First-principles data

When NiVReO6 (P42nm) (share: 15) is calculated with HSE06 with 15% exact exchange, the HSE06 band gap with 15% exact exchange is 0.44 eV.